Calculated properties

CrPdPt3 in C2/m, no. 12 / DFT-r2SCAN / abs(m_spin) on Cr (SOC): 2.92 Bohr magnetons
HfCrSi in P-62m, no. 189 / DFT-r2SCAN / abs(m_spin) on Hf (SOC): 0.23 Bohr magnetons / abs(m_spin) on Cr (SOC): 2.08 Bohr magnetons / net spin moment with SOC: 1.75 μB per formula unit
Zr2CrPt in P4/mmm, no. 123 / DFT-r2SCAN / abs(m_spin) on Zr (SOC): 0.25 Bohr magnetons / abs(m_spin) on Cr (SOC): 1.48 Bohr magnetons / net spin moment with SOC: 0.73 μB per formula unit
Cs2KSb2 in C2/c, no. 15 / r²SCAN+rVV10 / abs(m_spin) on Sb (SOC): 0.14 Bohr magnetons / net spin moment with SOC: 0.90 μB per formula unit
Ac2Fe3CoSi4 in P-4m2 / DFT-r2SCAN / abs(m_spin) on Co (SOC): 1.11 Bohr magnetons
CoPtSbO6 in P-31c / r²SCAN+U / abs(m_spin) on Co (SOC): 2.72 Bohr magnetons / abs(m_spin) on Pt (SOC): 0.17 Bohr magnetons / net spin moment with SOC: 3.84 μB per formula unit
MgTiI4 in P2/m / r²SCAN+U+rVV10 / abs(m_spin) on Ti (SOC): 1.69 Bohr magnetons
PdSc2NpO8 in Cmmm / DFT-r2SCAN / abs(m_spin) on Np (SOC): 0.94 Bohr magnetons